* SrBiMgSbO<sub>6</sub> (space group R3, #146): HSE06 computed band gap 4.32 eV
* cesium yttrium titanium oxide (Cs<sub>2</sub>Y<sub>2</sub>Ti<sub>3</sub>O<sub>10</sub>) (space group P2<sub>1</sub>/c, #14): r2SCAN+U+rVV10 volume 13.9 Å^3/atom